DFT results

BaSrPt2As2 (P-3m1, trigonal), Ca on the Ba site (Ca_Ba), 1 in every 4 substituted
functional: PET-OMat-S (machine-learned potential)
substitution energy E_sub: 0.18 eV

CsCl, (110)-cut slab, thickness ≈ 8 Å
functional: PBE0@PBE
IP: 6.81 eV